r²SCAN gives rhombohedral F6 Mo1 Ni1 in R-3, #148 (-1.2% [0001] uniaxial strain) a computed energy band gap of 0.6 eV.
GW (G₀W₀@r2SCAN) gives monoclinic Cd5 Hg2 S1 Te6 in Cm, #8 (+2.4% biaxial strain parallel to (001)) a computed energy band gap of 0.9 eV.
r²SCAN predicts that orthorhombic In5 P1 Sb4 in Cmmm, #65 (at 1 gigapascals) has a computed energy band gap of 0.0 eV.
HSE06+D3 gives C2H7N3O2 in P-1 (+2.4% biaxial strain in the (010) plane) a computed energy band gap of 5.3 eV.
SCAN+rVV10 gives orthorhombic Ir5 Ni1 in Cmmm, #65 a computed energy band gap of 0.0 eV.
GW (G₀W₀@PBEsol) gives monoclinic Ge3 O12 Si1 Zn4 in Cm, #8 (+3% biaxial strain parallel to (010)) a computed energy band gap of 5.2 eV.
HSE predicts that hexagonal Li2 Nb1 Se4 V1 in P-6m2, #187 has a computed energy band gap of 0.6 eV.
PBEsol+DMFT predicts that CoNi3 in P-6m2 (+0.5% biaxial strain in the (0001) plane) has a computed energy band gap of 0.0 eV.